DFT results

With r2SCAN on r2SCAN+rVV10 geometries, we obtain for intact adsorbed SiCl2 on uncovered (110) face of molybdenum (coverage = 0.89/nm2) (remark: at best metastable, as a reacted form is lower) an electron work function (EWF) with adsorbate of 4.56 eV. With r2SCAN on r2SCAN+rVV10 geometries, we obtain for reacted AlHMe2 (split into C2H6Al (on Si and Ti) and H (on Si and Ti)) on clean C54 TiSi₂(001) surface (coverage = 0.64/nm2) (remark: the thin slab distorts; the surface is metastable, as it has a lower form; other products may be lower) an electron work function (EWF) with adsorbate of 3.59 eV. Calculations on the adsorbed product of the step WF6 → WF5* + F* on uncovered (111) face of iridium (coverage = 0.98/nm2) with r2SCAN on r2SCAN+rVV10 geometries (remark: the product may have lower forms) yield an electron work function (EWF) with adsorbate of 6.50 eV. With r2SCAN on r2SCAN+rVV10 geometries, we obtain for intact adsorbed Ti(OMe)4 on adsorbate-free (111) surface of CoSi₂ with Si/Co/Si as its top three atomic layers (coverage = 0.91/nm2) an electron work function (EWF) with adsorbate of 3.15 eV. With r2SCAN on r2SCAN+rVV10 geometries, we obtain for reacted BiCl3 (split into Bi (on Cu) and 3 × Cl (on Cu)) on uncovered (111) face of copper (coverage = 1.14/nm2) (remark: other products may be lower) an electron work function (EWF) with adsorbate of 4.92 eV. With r2SCAN on r2SCAN+rVV10 geometries, we obtain for intact adsorbed AlMe2Cl on (111) surface of TiN with a full NH overlayer where the next nitrogen layer would lie (coverage = 1.08/nm2) (remark: an idealized termination; a bond of the surface opens) an electron work function (EWF) with adsorbate of 4.42 eV.